DFT results

| compound | space group | system | method | result |
|---|---|---|---|---|
| ScGaMgO4 | R3m, rhombohedral | - | GGA-PBEsol | shear modulus (Hill average) 67.72 GPa; Young's modulus (Hill average) 179.0 GPa; elastic constant C11 263.5 GPa; elastic constant C12 137.0 GPa; elastic constant C13 117.0 GPa |
| Ba2MnP2O8 | C2/m | -1.6% biaxial strain in the (001) plane | HISS | mean electron effective mass 0.83 electron masses |